Simulation summary

Task: estimate the r²SCAN result for the (21̄1̄6) face of CoRhO₃ [No. 148] (NM calculation).
Answer: surface energy per unit area 2.15 J/m²

Q: What does r²SCAN+D4 give for ThZr₂Ir₃Sb₃ [No. 44]?
A: The total magnetic moment per atom is 0.00 Bohr magnetons per atom.

Task: estimate the HSE06 result for NaAs₄O₆Br [No. 191].
Answer: calculated direct band gap 4.47 eV

Task: estimate the ΔSCF with r²SCAN (spin-purified singlet) result for hBN with C on B(1,1) N(0,0) N(1,0) and O on N(0,-1) at (+3, +3)% strain.
Answer: zero-phonon line (ZPL) 2.766 eV

Q: What does VASP (r²SCAN) give for GaP doped with zinc to a concentration of 1×10¹⁵ cm⁻³ at a strain of +0.2%?
A: The binding energy is 57.9 meV and the square root of the mean-square radius is 2.09 nm.

Task: estimate the r²SCAN result for Li₂Ca₃Rh₇ [No. 166].
Answer: E_form -0.32 eV atom⁻¹

Q: What does our DFT code (PBE-D4) give for Mg(fluoropyrazine)[Pt(CN)4] at −1.1% strain?
A: The BE of SO₂ is 68.8 kJ mol⁻¹, the BE of CO₂ is 38.8 kJ mol⁻¹, the ρ is 1.76 g/cm³ and the pore-limiting diameter (PLD) is 3.9 Å.

Task: estimate the r²SCAN result for the (110) face of Y₂MgNi₂ [No. 127] (NM calculation).
Answer: WF 3.31 eV

Task: estimate the r²SCAN result for BaCu4Se3 [Cmcm].
Answer: total magnetic moment per atom 0.00 Bohr magnetons per atom

Q: What does our DFT code (PBEsol) give for WS2: monolayer WS2 with 4 O added and 1 S removed, structure da6f5a?
A: The energy relative to the starting structure is -1.00 eV.

Q: What does r²SCAN+rVV10 give for SrOsO5 [Pbcm]?
A: The V/N is 14.3 Å³ per atom.

Q: What does DD-r²SCANH with spin-orbit coupling give for orthorhombic LaScO3 [Pnma]?
A: The smallest vertical gap relative to the band gap Eg, both from DD-r2SCANH is 0.00 eV.

Task: estimate the DFT code (r²SCAN) result for GaAs, doped with 10^18.45 cm⁻³ Be, grown at 830 °C with anion share 0.33.
Answer: log₁₀(p/cm⁻³) 18.45 and thermodynamic supersaturation -0.883 eV

Q: What does r²SCAN give for NaGaSnS₄ [No. 82]?
A: The total magnetic moment per atom is 0.00 Bohr magnetons per atom.

Task: estimate the r²SCAN result for the (101̄2) face of Lu₅Ir₃ [No. 193].
Answer: WF 3.35 eV

Task: estimate the r²SCAN+rVV10 result for phosphorus on the sulfur site in K₃TaS₄ [No. 62].
Answer: room-temperature spectral width of the acceptor emission 0.42 eV and defect Huang-Rhys factor S 16.7